Al₄Au₃Ca₂In (#115), neutral indium-on-gold antisite (InAu) (5-fold site), 30-atom supercell, elemental reference states
functional: r2SCAN+SOC
remark: doubtful: it includes the strain energy of another functional's geometry
formation energy: 1.47 eV

AsP (#11), arsenic-site germanium (GeAs), sublattice concentration 1/16
functional: rVV10
substitution energy: 0.08 eV

CGe₂Mo₂Y₂ (#12)
functional: MS-B86bl
remark: doubtful: it includes the strain energy of another functional's geometry
formation energy: -0.60 eV/atom

AsP₅, freestanding sheet
functional: sX-LDA
remark: doubtful
ionization potential: 5.49 eV

BaZn2Sb2 (P-3m1)
functional: DFT-PBEsol
density of states within about 0.2 eV of the Fermi level: 0.051 states/eV per atom

ScSb (P63/mmc), (11-20) surface, 4.1 Å film
functional: DFT-r2SCAN
mean distance to the nearest neighbour: 2.850 Å
distance between the film's outermost nuclei: 2.784 Å
shortest distance between two atoms: 2.849 Å

Br₆Rb₂Zr, (111) thin film, roughly 12 angstroms thick, using the ordered phase's crystallographic axes
functional: DFT-PBEsol
ionization potential: 6.30 eV

ordered Sn₀.₁₈₇₅Ge₀.₇₅Si₀.₀₆₂₅ (#156), neutral vacant tin site (VSn) (site 3 of 3), 48 atoms per supercell
functional: DFT-r2SCAN
mean outward shift of the defect site's first shell of neighbours: -0.535 Å
largest shift of a host atom: 0.587 Å